MFM capacitor at V = 0 (film: Pca21 HfO2 (111), both electrodes: Ru (0001)), 6 cation planes thick, hcp Ru strained to fit the film, abrupt single-domain model, polarization counted from cubic fluorite, polarized from bottom to top, with one O vacancy just above cation plane 1 from the bottom (by its place in the cubic fluorite), on a site that is threefold in the bulk, one per 45 Å², neutral cell / RPBE on r²SCAN+rVV10 geometries (remark: not checked against measurements; the vacancy moved to another sort of site, and these values are for that one) / uncorrected vacancy formation energy referenced to O2 at 0 K 3.19 eV
Al(111)/wz-AlN(0001)/Al(111) heterostructure under short-circuit conditions, 8 cation planes thick, fcc Al strained to fit the film, abrupt single-domain model, polarized from bottom to top, with one N vacancy in the layer of cation plane 7 from the bottom, one per 58 Å², neutral cell / RPBE on r²SCAN+rVV10 geometries (remark: not checked against measurements; an electrode reconstructed) / uncorrected vacancy formation energy referenced to N2 at 0 K 4.39 eV
a shorted capacitor of polar (Pca21) Hf0.5Zr0.5O2 (111) between Ir(111) electrodes, 6 cation planes thick, ordered alloy, fcc Ir strained to fit the film, abrupt single-domain model, polarization counted from cubic fluorite, polarized from bottom to top, with one O vacancy just under cation plane 3 from the bottom (by its place in the cubic fluorite), on a site that is threefold in the bulk, one per 45 Å², neutral cell / PBEsol with a finer k-mesh on r²SCAN+rVV10 geometries (remark: not checked against measurements; includes a local reversal of the film's polarization) / uncorrected vacancy formation energy referenced to O2 at 0 K 5.47 eV